{"compound": "Ga₂InP₃", "space_group": "Cmc2₁", "system": "(110) slab, d_slab = 7.7 Å", "method": "WC", "remark": "doubtful: it includes the strain energy of another functional's geometry", "surface energy per unit area [J/m²]": 0.68}
{"compound": "NiFe", "space_group": "R3̄m", "system": "(112̄0) slab, d_slab = 5.0 Å", "method": "SevenNet-l3i5 (machine-learned potential)", "surface energy per unit area [J/m²]": 2.05}
{"compound": "hexagonal iron monogermanide", "space_group": "P6/mmm", "system": "(101̄0) slab, d_slab = 5.7 Å", "method": "DFT-PBE", "surface energy per unit area [J/m²]": 1.48}
{"compound": "Pd₂Rh", "space_group": "P3̄m1", "system": "(0001) slab, d_slab = 13.5 Å", "method": "DFT-r2SCAN", "remark": "doubtful: it includes the strain energy of another functional's geometry", "surface energy per unit area [J/m²]": 1.56}
{"compound": "NbTaO₅", "space_group": "Pmn2₁", "system": "(100) slab, d_slab = 9.6 Å", "method": "DFT-r2SCAN", "remark": "doubtful: it includes the strain energy of another functional's geometry", "surface energy per unit area [J/m²]": 0.89}
{"compound": "AgAu2", "space_group": "Immm", "system": "(010) surface, 8.2 Å film", "method": "PET-OMAD-S (machine-learned potential)", "surface energy per unit area [J/m²]": 1.18}
{"compound": "ordered W₀.₆Mo₀.₄", "space_group": "C2/m", "system": "(100) slab, d_slab = 10.6 Å", "method": "DFT-PBE", "surface energy per unit area [J/m²]": 3.59}
{"compound": "zinc tungsten oxide (ZnWO₄)", "space_group": "P2/c", "system": "(001) slab, d_slab = 5.0 Å", "method": "SevenNet-0 (machine-learned potential)", "surface energy per unit area [J/m²]": 0.69}
{"compound": "Sn₂AuCoHf₂", "space_group": "R3m", "system": "(112̄0) slab, d_slab = 4.4 Å", "method": "MACE-MPA-0 (machine-learned potential)", "surface energy per unit area [J/m²]": 1.31}
{"compound": "NbTa₂C₃", "space_group": "I4/mmm", "system": "(110) slab, d_slab = 9.0 Å", "method": "PET-OMat-S (machine-learned potential)", "surface energy per unit area [J/m²]": 1.16}
{"compound": "CuBaTeF", "space_group": "P4/nmm", "system": "(100) slab, d_slab = 6.5 Å", "method": "SevenNet-l3i5 (machine-learned potential)", "surface energy per unit area [J/m²]": 0.30}
{"compound": "thortveitite-type scandium pyrosilicate", "system": "(110) slab, d_slab = 5.1 Å", "method": "SevenNet-0+D3(BJ) (machine-learned potential)", "surface energy per unit area [J/m²]": 1.22}
{"compound": "vanadium(IV) oxide(R)", "system": "(001) slab, d_slab = 5.7 Å", "method": "SevenNet-l3i5 (machine-learned potential)", "surface energy per unit area [J/m²]": 1.07}
{"compound": "Ti", "space_group": "Fm-3m", "system": "(111) surface, 9.5 Å film", "method": "DFT-PBEsol", "remark": "doubtful: it includes the strain energy of another functional's geometry", "surface energy per unit area [J/m²]": 1.99, "lab value": "Ti (phase not stated): mean surface energy = 1.69 J/m² (solid-vapor, at the melting point)"}
{"compound": "hexagonal germanium(IV) oxide", "system": "(0001) slab, d_slab = 5.6 Å", "method": "rigid-ion Morse (force field)", "surface energy per unit area [J/m²]": 2.29}
{"compound": "cadmium tin diarsenide (CdSnAs₂)", "space_group": "R3̄m", "system": "(112̄0) slab, d_slab = 4.0 Å", "method": "optB88-vdW", "surface energy per unit area [J/m²]": 0.38}
{"compound": "CrVH", "space_group": "Cm", "system": "(010) slab, d_slab = 4.3 Å", "method": "DFT-PBE", "remark": "doubtful", "surface energy per unit area [J/m²]": 2.77}
{"compound": "elemental ruthenium (Ru)", "system": "(0001) slab, d_slab = 17.2 Å", "method": "EAM (force field)", "surface energy per unit area [J/m²]": 3.03}
{"compound": "L12 GaNi₃", "system": "(111) slab, d_slab = 6.1 Å", "method": "WC", "remark": "doubtful: it includes the strain energy of another functional's geometry", "surface energy per unit area [J/m²]": 1.89}
{"compound": "MoW₂N₃", "space_group": "P6̄2m", "system": "(101̄0) slab, d_slab = 4.3 Å", "method": "DFT-r2SCAN", "remark": "doubtful: it includes the strain energy of another functional's geometry", "surface energy per unit area [J/m²]": 2.38}
{"compound": "B2 CdSc", "space_group": "Pm3̄m", "system": "(110) slab, d_slab = 9.9 Å", "method": "WC", "remark": "doubtful: it includes the strain energy of another functional's geometry", "surface energy per unit area [J/m²]": 1.28}
{"compound": "α-zirconium", "space_group": "P6₃/mmc", "system": "(0001) slab, d_slab = 10.2 Å", "method": "WC", "remark": "doubtful: it includes the strain energy of another functional's geometry", "surface energy per unit area [J/m²]": 1.78, "lab value": "Zr (α (hcp), P63/mmc): mean surface energy = 1.9 J/m²"}
{"compound": "SnHgTi₂", "space_group": "Pmmm", "system": "(110) slab, d_slab = 4.8 Å", "method": "DFT-PBEsol", "surface energy per unit area [J/m²]": 1.24}
{"compound": "tantalum monoarsenide (TaAs)", "space_group": "I4₁md", "system": "(110) slab, d_slab = 3.6 Å", "method": "DFT-PBEsol", "surface energy per unit area [J/m²]": 2.01}
{"compound": "Ba₂HF₃", "space_group": "R3m", "system": "(112̄0) slab, d_slab = 8.7 Å", "method": "DFT-PBEsol", "surface energy per unit area [J/m²]": 0.43}
{"compound": "WMo3", "space_group": "Cmmm", "system": "(010) surface, 6.7 Å film", "method": "DFT (LDA)", "remark": "doubtful: it includes the strain energy of another functional's geometry", "surface energy per unit area [J/m²]": 3.39}
{"compound": "ordered Mg₀.₅Zn₀.₅O", "space_group": "C2/m", "system": "(010) slab, d_slab = 7.5 Å", "method": "rigid-ion Morse (force field)", "surface energy per unit area [J/m²]": 1.98}
{"compound": "MgO", "space_group": "Fm-3m", "system": "(001) surface, 12.6 Å film", "method": "vdW-DF-cx", "surface energy per unit area [J/m²]": 1.28, "lab value": "surface energy = 1.2 J/m² (rock-salt, (001) face)"}
{"compound": "CsTlP2S6", "space_group": "Imm2", "system": "(100) surface, 7.1 Å film", "method": "MACE-MPA-0 (machine-learned potential)", "surface energy per unit area [J/m²]": 0.08}
{"compound": "t-hafnium(IV) oxide", "system": "(100) slab, d_slab = 7.1 Å", "method": "DFT-PBEsol", "surface energy per unit area [J/m²]": 1.21}
{"compound": "C14 Mn₂Ta", "system": "(101̄0) slab, d_slab = 8.2 Å", "method": "DFT-PBEsol", "remark": "doubtful", "surface energy per unit area [J/m²]": 3.54}
{"compound": "diniobium pentoxide (Nb₂O₅)", "space_group": "Pmmn", "system": "(010) slab, d_slab = 13.0 Å", "method": "DFT-r2SCAN", "surface energy per unit area [J/m²]": 0.79}